- low-density amorphous InGaZnO4 (4.75 g/cm³), Zn atom (bonded to 4 O; 3.69 Å from the defect) at an O vacancy holding two H (charge +2; as one H on metal and a hydroxyl; the missing O was bonded to 1 In and 3 Zn; nearest metals Zn at 1.9 Å, In at 1.9 Å, Zn at 2.0 Å, Zn at 3.1 Å and Zn at 3.2 Å): r2SCAN (remark: not checked against measurements; a learned potential made the glass; without the cell's charged background, about 0.2 eV higher per unit of positive charge; with the core hole its sign may differ) initial-state Zn 1s binding-energy shift (relative to its element's mean in the defect-free film) -0.12 eV, initial-state Zn 1s binding-energy shift (relative to the same atom without the defect) 0.02 eV